With r²SCAN, we obtain for YCuGa₂ [R-3m, rhombohedral] an electric field gradient (EFG) Vzz at gallium nuclei of -0.28 ×10²¹ V/m², a ηQ(Ga) of 0.00, a Ga quadrupolar coupling constant CQ (absolute value) of 1.18 MHz and a highest NQR transition frequency for Ga of 0.589 MHz.